Calculations on Tl2ZnICl3 [P21] with DFT-PBE yield a mean I NN distance of 2.663 Å and a mean Cl NN distance of 2.290 Å.